{"compound": "Sn-doped HfO₂ (polar phase, isolated dopant, Δμ(O) = −3 eV)", "method": "Our DFT code (r²SCAN, Freysoldt)", "remark": "Fermi level 2 eV below the conduction edge", "formation energy [eV]": 0.503}
{"compound": "fourfold F in ZrO2 at Δμ(O) = −2 eV", "method": "VASP (PBEsol, Makov-Payne)", "remark": "Fermi level 2 eV below the conduction edge", "formation energy [eV]": -0.213}